Simulation summary

alpha-Sr3(PO4)2 (space group R-3m) by r2SCAN meta-GGA → ΔHf -3.16 eV atom⁻¹ [experiment: formation enthalpy -985.4 kcal/mol (298 K)]